Q: What does r2SCAN+rVV10 give for SrCaMgCl6 [P-31c]?
A: The mean Bader basin volume V_Bader of Sr is 19.2 Å³, the mean Bader basin volume V_Bader of Ca is 13.0 Å³, the mean Bader basin volume V_Bader of Mg is 5.5 Å³ and the mean Bader basin volume V_Bader of Cl is 33.7 Å³.

Q: What does DFT (r2SCAN) give for TiP4O12 [C2/c]?
A: The mean Bader basin volume V_Bader of Ti is 6.9 Å³, the mean Bader basin volume V_Bader of P is 2.9 Å³ and the mean Bader basin volume V_Bader of O is 16.0 Å³.

Task: estimate the r2SCAN+U result for SrNiCr2O8 (strontium nickel chromium oxide) [R-3].
Answer: mean Bader basin volume V_Bader of Sr 17.4 Å³, mean Bader basin volume V_Bader of Ni 8.5 Å³, mean Bader basin volume V_Bader of Cr 7.0 Å³ and mean Bader basin volume V_Bader of O 13.5 Å³

Q: What does r2SCAN+rVV10 give for CaCuScTe3 [Cmcm]?
A: The mean Bader basin volume V_Bader of Ca is 15.0 Å³, the mean Bader basin volume V_Bader of Cu is 15.3 Å³, the mean Bader basin volume V_Bader of Sc is 11.8 Å³ and the mean Bader basin volume V_Bader of Te is 38.4 Å³.

Q: What does DFT (r2SCAN) give for Ta5W11 intermetallic [Pm]?
A: The mean Bader basin volume V_Bader of Ta is 14.8 Å³ and the mean Bader basin volume V_Bader of W is 17.2 Å³.

Q: What does r2SCAN+rVV10 give for YLaNBr3 [C2/m]?
A: The mean Bader basin volume V_Bader of La is 20.9 Å³, the mean Bader basin volume V_Bader of Y is 14.8 Å³, the mean Bader basin volume V_Bader of N is 18.3 Å³ and the mean Bader basin volume V_Bader of Br is 36.3 Å³.

Task: estimate the r2SCAN+rVV10 result for C18H22N2O4 [P-1].
Answer: mean Bader basin volume V_Bader of C 8.7 Å³, mean Bader basin volume V_Bader of H 6.0 Å³, mean Bader basin volume V_Bader of O 17.5 Å³ and mean Bader basin volume V_Bader of N 13.9 Å³

Q: What does r2SCAN+rVV10 give for Cs3AgSn2Cl9 (cesium silver tin chloride) [P-3m1]?
A: The mean Bader basin volume V_Bader of Cs is 38.9 Å³, the mean Bader basin volume V_Bader of Ag is 17.9 Å³, the mean Bader basin volume V_Bader of Sn is 18.3 Å³ and the mean Bader basin volume V_Bader of Cl is 31.7 Å³.

Task: estimate the r2SCAN+rVV10 result for Zn3PBr2Cl [Pm].
Answer: mean Bader basin volume V_Bader of Zn 14.7 Å³, mean Bader basin volume V_Bader of P 27.1 Å³, mean Bader basin volume V_Bader of Br 35.5 Å³ and mean Bader basin volume V_Bader of Cl 32.9 Å³

Q: What does DFT (r2SCAN) give for CuNiMn4Se8 (copper nickel manganese selenide) [F-43m]?
A: The mean Bader basin volume V_Bader of Cu is 14.7 Å³, the mean Bader basin volume V_Bader of Ni is 14.5 Å³, the mean Bader basin volume V_Bader of Mn is 10.9 Å³ and the mean Bader basin volume V_Bader of Se is 26.3 Å³.

Q: What does r2SCAN+rVV10 give for GaSbCl6 [P2_1/c]?
A: The mean Bader basin volume V_Bader of Ga is 10.8 Å³, the mean Bader basin volume V_Bader of Sb is 22.6 Å³ and the mean Bader basin volume V_Bader of Cl is 31.9 Å³.

Q: What does DFT (r2SCAN) give for Li3Mn2PaSe6 [C2/m]?
A: The mean Bader basin volume V_Bader of Li is 3.9 Å³, the mean Bader basin volume V_Bader of Mn is 12.6 Å³, the mean Bader basin volume V_Bader of Pa is 19.4 Å³ and the mean Bader basin volume V_Bader of Se is 32.9 Å³.

Task: estimate the DFT (r2SCAN) result for WPd2Pt3 [Cmmm].
Answer: mean Bader basin volume V_Bader of W 12.8 Å³, mean Bader basin volume V_Bader of Pd 14.2 Å³ and mean Bader basin volume V_Bader of Pt 16.4 Å³

Task: estimate the r2SCAN+U result for K3FeTe2O9 [P-3m1].
Answer: mean Bader basin volume V_Bader of K 15.1 Å³, mean Bader basin volume V_Bader of Fe 7.6 Å³, mean Bader basin volume V_Bader of Te 8.6 Å³ and mean Bader basin volume V_Bader of O 12.6 Å³

Q: What does r2SCAN+U give for CrSr2SbO6 [P2_1/c]?
A: The mean Bader basin volume V_Bader of Sr is 15.5 Å³, the mean Bader basin volume V_Bader of Cr is 7.6 Å³, the mean Bader basin volume V_Bader of Sb is 8.4 Å³ and the mean Bader basin volume V_Bader of O is 12.6 Å³.

Q: What does DFT (r2SCAN) give for LaY3Co2 intermetallic [C2/m]?
A: The mean Bader basin volume V_Bader of La is 29.9 Å³, the mean Bader basin volume V_Bader of Y is 27.1 Å³ and the mean Bader basin volume V_Bader of Co is 23.9 Å³.